Calculated properties

* orthorhombic BaCuLiO2 (space group Imma, No. 74), m/n superlattice, m = 1, n = 1: MS2 (remark: doubtful: it includes the strain energy of another functional's geometry) heat of formation -1.7 eV/atom